HSE06+D3(BJ) predicts that AgSCO3F3 [R-3, No. 148] has a calculated band gap of 4.69 eV.
r2SCAN meta-GGA gives RbHS [R3m, No. 160] a calculated band gap of 3.68 eV.
HSE06 hybrid DFT gives Ni2B [I4/mcm, No. 140] (+2.4% uniaxial strain along [001]) a calculated band gap of 0.00 eV. Experimentally, unstrained Ni2B (I4/mcm) has a band gap of 0 eV (metallic, no gap).
HSE06 hybrid DFT predicts that Ba2ZrTaO6 [Fm-3m] (on the lattice of Ba2TiTaO6) has a calculated band gap of 0.00 eV.
HSE06 hybrid DFT predicts that CdHgZn2S4 [R3m, No. 160] has a calculated band gap of 1.73 eV.
HSEsol gives LiRhSe2 [P-3m1, No. 164] a calculated band gap of 1.28 eV.
vdW-DF-cx predicts that Hf2N2O [C2/m] has a calculated band gap of 1.88 eV.
rSCAN gives TaGe2 [P4/nmm] a calculated band gap of 0.00 eV. In the lab, TaGe2 (phase not stated) shows a band gap of 0 eV (metallic, no gap).
HSE06 hybrid DFT predicts that AlB2N3 [Imm2, No. 44] (at 4 GPa) has a calculated band gap of 4.48 eV.
HSE06 hybrid DFT predicts that MgAlSiN3 [P21] has a calculated band gap of 5.55 eV.
optB88-vdW predicts that CsRbV2As4 [F-43m] has a calculated band gap of 0.00 eV.
DD-r²SCANH+SOC predicts that rock-salt PbSe (-0.5% biaxial strain in the (110) plane) (remark: doubtful: the gap is so narrow that the bands may be crossed or inverted) has a calculated band gap of 0.09 eV. Experiment gives unstrained PbSe (Fm-3m) a band gap of 0.27 eV (approximate).